DFT results

compound	functional	first-electron thermal trap depth below the CBM [eV]	E$_{rel}$ (first electron) [eV]	E$_b$ [eV]
fourfold vacancy beside Al in polar HfO2 at Δμ(O) = −2 eV	r2SCAN (Freysoldt)	1.84	1.13	0.721